DFT results

TPSS predicts that HfZrCN (space group Cm) (remark: doubtful: it includes the strain energy of another functional's geometry) has an energy per atom referenced to the P2/m-ordered phase with 25% unlike pairs of -0.021 meV per atom.